Computed values

r2SCAN run on FO3PRb2 (space group Pnma, orthorhombic) finished: mean Rb on-site force constant = 38 N/m, mean P on-site force constant = 1040 N/m, mean O on-site force constant = 337 N/m, mean F on-site force constant = 158 N/m
r2SCAN run on CaFe2Si2 (space group I4/mmm, tetragonal) finished: mean Ca on-site force constant = 102 N/m, mean Fe on-site force constant = 153 N/m, mean Si on-site force constant = 160 N/m
r2SCAN run on L21 AlCo2Mn finished: mean Co on-site force constant = 185 N/m, mean Mn on-site force constant = 207 N/m, mean Al on-site force constant = 178 N/m
r2SCAN run on As8Ga7In (space group F-43m, cubic) finished: mean In on-site force constant = 164 N/m, mean Ga on-site force constant = 145 N/m, mean As on-site force constant = 175 N/m
r2SCAN run on Ba2Cu6O13Sr2Y2 (space group Fmm2, orthorhombic) finished: mean Ba on-site force constant = 99 N/m, mean Sr on-site force constant = 82 N/m, mean Y on-site force constant = 175 N/m, mean Cu on-site force constant = 245 N/m, mean O on-site force constant = 150 N/m
r2SCAN run on Ge2MgO6Zn (space group C2/c, monoclinic) finished: mean Mg on-site force constant = 170 N/m, mean Zn on-site force constant = 144 N/m, mean Ge on-site force constant = 578 N/m, mean O on-site force constant = 267 N/m
r2SCAN run on Au2InSc (space group Fm-3m, cubic) finished: mean Sc on-site force constant = 92 N/m, mean Au on-site force constant = 54 N/m, mean In on-site force constant = 91 N/m
r2SCAN run on Ba2P2TeO9 (space group P-1) finished: mean Ba on-site force constant = 98 N/m, mean P on-site force constant = 990 N/m, mean Te on-site force constant = 375 N/m, mean O on-site force constant = 300 N/m
r2SCAN run on As4Ca3Si2 (space group C2/c, monoclinic) finished: mean Ca on-site force constant = 66 N/m, mean Si on-site force constant = 206 N/m, mean As on-site force constant = 124 N/m
r²SCAN+rVV10 run on S3SeSn4 (space group Pm, monoclinic) finished: mean Sn on-site force constant = 81 N/m, mean Se on-site force constant = 85 N/m, mean S on-site force constant = 84 N/m
r2SCAN run on B2 YMg (space group Pm-3m) finished: mean Y on-site force constant = 67 N/m, mean Mg on-site force constant = 58 N/m
r2SCAN run on YbBi2O4Cl (space group P4/mmm) finished: mean Yb on-site force constant = 193 N/m, mean Bi on-site force constant = 222 N/m, mean O on-site force constant = 162 N/m, mean Cl on-site force constant = 32 N/m
r2SCAN run on CuO6Sr2W (space group I4/m, tetragonal) finished: mean Sr on-site force constant = 96 N/m, mean Cu on-site force constant = 189 N/m, mean W on-site force constant = 606 N/m, mean O on-site force constant = 199 N/m
r2SCAN run on ClHoMoO4 (space group C2/m, monoclinic) finished: mean Ho on-site force constant = 189 N/m, mean Mo on-site force constant = 972 N/m, mean O on-site force constant = 264 N/m, mean Cl on-site force constant = 71 N/m
r2SCAN run on TiMnNiAl (space group F-43m) finished: mean Ti on-site force constant = 197 N/m, mean Mn on-site force constant = 206 N/m, mean Ni on-site force constant = 167 N/m, mean Al on-site force constant = 170 N/m
r2SCAN run on AsSc2Te (space group P63/mmc, hexagonal) finished: mean Sc on-site force constant = 108 N/m, mean As on-site force constant = 149 N/m, mean Te on-site force constant = 109 N/m